Simulation summary

| crystal | system | theory | remark | result |
|---|---|---|---|---|
| H_O (one H on an O site) in amorphous Al-Sn-Zn oxide with Al:Sn:Zn = 1:2:4 | mean over sites | DFT-HSE06 | a learned potential made the glass; not checked against measurements; the RPA puts such levels lower in energy; some of its traps are shallow in r2SCAN, and may ionise in a larger cell; at some sites another trap is over 1 eV lower | transition level below conduction band (+1/-1) -0.43 eV; transition level below conduction band (+1/-1, after any downhill hop at each charge) -0.46 eV |
| hydrogen interstitial (H_i) in amorphous In-Si oxide with In:Si = 14:1 | mean over samples | HISS | a learned potential made the glass; not checked against measurements | transition level below conduction band (+1/-1, between each charge's most stable site, counting only the hydride at -1) -0.98 eV |
| amorphous Ga-Zn-O (Ga:Zn = 1:1) containing one interstitial O₂ molecule | at a site beside a void where it rests at charge 0 as a triplet O2 molecule, with O bonded to Zn at 2.36 Å, and O bonded to no metal | DFT-r2SCAN | a learned potential made the glass; not checked against measurements, and a related check on crystals missed; one site in one model | transition level below conduction band (0/-2) 0.66 eV; transition level below conduction band (0/-1) 0.77 eV; transition level below conduction band (-1/-2) 0.55 eV |
| oxygen interstitial (O_i) in amorphous In-Zn oxide with In:Zn = 5:1 | at a site where it rests at charge 0 as a peroxide ion, with O bonded to In at 2.13 Å, In at 2.21 Å, and O bonded to In at 2.14 Å, In at 2.33 Å, In at 2.63 Å | DFT-r2SCAN | a learned potential made the glass; not checked against measurements, and a related check on crystals missed; a single hole may be bound too weakly; one site in one model; includes a lasting rearrangement of the glass | transition level below conduction band (0/-1) -0.05 eV; transition level above valence band (0/-1) 0.75 eV; transition level above valence band (-1/-2) 0.22 eV |
| interstitial O in amorphous Ga-Zn oxide (Ga:Zn = 2:1) | at a site where it rests at charge 0 as a peroxide ion, with O bonded to Ga at 1.95 Å, Zn at 2.03 Å, Ga at 2.03 Å, and O bonded to Ga at 1.99 Å, Zn at 2.22 Å | DFT-HSE06 | a learned potential made the glass; not checked against measurements, and a related check on crystals missed; a single hole may be bound too weakly; one site in one model; includes a lasting rearrangement of the glass; a lower form of another sort isn't counted | transition level below conduction band (-1/-2) 2.41 eV; transition level above valence band (-1/-2) 0.74 eV |
| interstitial O₂ molecule in amorphous In-Ga-Zn oxide (In:Ga:Zn = 2:1:3) | at a site beside a void where it rests at charge 0 as a triplet O2 molecule, with O bonded to Zn at 2.28 Å, and O bonded to Zn at 2.19 Å | HSE06 (relaxed in HSE06) | a learned potential made the glass; not checked against measurements, and a related check on crystals missed; one site in one model | transition level below conduction band (-1/-2) 0.52 eV |
| Cl on O's site in amorphous In-Zn oxide (In:Zn = 1:5) | mean over sites | HISS | a learned potential made the glass; not checked against measurements; some sites trap no further electrons; some of its traps are shallow in r2SCAN, and may ionise in a larger cell | transition level below conduction band (+1/-1) -0.95 eV |
| oxygen interstitial (O_i) in amorphous In-Zn oxide with In:Zn = 1:1 | at a site where it rests at charge 0 as a peroxide ion, with O bonded to Zn at 1.99 Å, Zn at 2.16 Å, In at 2.21 Å, and O bonded to Zn at 2.12 Å, Zn at 2.19 Å, In at 2.30 Å | HSE06 (relaxed in HSE06) | a learned potential made the glass; not checked against measurements, and a related check on crystals missed; the RPA puts such levels lower in energy; one site in one model; includes a lasting rearrangement of the glass | transition level below conduction band (0/-2) 0.73 eV |
| H interstitial in 4:1:1 (In:Ga:Sn) amorphous In-Ga-Sn oxide | 155-atom sample no. 5 | HISS | a learned potential made the glass; not checked against measurements | transition level below conduction band (+1/-1, between each charge's most stable site, counting only the hydride at -1) -0.98 eV; transition level below conduction band (+1/-1, between each charge's most stable site) -0.86 eV |
| an O vacancy in amorphous In-Ga oxide (In:Ga = 1:1) | mean over 4 sites with 2 In + 1 Ga around the O site | DFT-HSE06 | a learned potential made the glass; not checked against measurements; the RPA puts such levels lower in energy; some of its traps are shallow in r2SCAN, and may ionise in a larger cell | transition level below conduction band (+2/0) 0.03 eV; transition level below conduction band (+2/0, after any downhill hop at each charge) 0.18 eV; transition level below conduction band (+2/0, with both charges kept at one site) 0.24 eV |
| oxygen interstitial (O_i) in amorphous Ga-Zn oxide with Ga:Zn = 1:2 | at a site where it rests at charge 0 as a peroxide ion, with O bonded to Zn at 1.97 Å, Ga at 2.21 Å, Zn at 2.24 Å, and O bonded to Zn at 1.93 Å, Zn at 2.00 Å | HISS | a learned potential made the glass; not checked against measurements, and a related check on crystals missed; one site in one model; includes a lasting rearrangement of the glass | transition level below conduction band (0/-2) 1.89 eV; transition level above valence band (0/-2) 1.80 eV |
| interstitial H in amorphous In-Al-Zn oxide (In:Al:Zn = 3:1:2) | 154-atom sample no. 6 | DFT-HSE06 | a learned potential made the glass; not checked against measurements; the RPA puts such levels lower in energy | transition level below conduction band (+1/-1, between each charge's most stable site, counting only the hydride at -1) -0.83 eV; transition level below conduction band (+1/-1, between each charge's most stable site) -0.46 eV |